Computed values

Q: What does HISS give for Cd₄HgS₄Se [Cm, no. 8]?
A: The calculated smallest direct gap is 1.873 eV.

Task: estimate the optB88-vdW result for a neutral In vacancy (site 3 of 3) in In3GaAl3N7 [R3m] (42-atom cell) (remark: doubtful: the moment doesn't fit the electron count, so bands are partly filled on this k-mesh).
Answer: total magnetic moment per cell 2.127 μB and maximum site-projected spin moment 0.495 μB